Computed values

ZrNb₂VN₄ (100) surface in Imm2, 5.9 Å thick film by DFT (r2SCAN) → mean nearest-neighbour distance 2.041 Å, height difference between the highest and lowest nuclei in the film 4.604 Å, shortest interatomic contact 1.930 Å